{"formula": "Rh4TiZn3", "sg": "P4/mmm", "xc": "BEEF-vdW", "calculated E_gap [eV]": 0.00}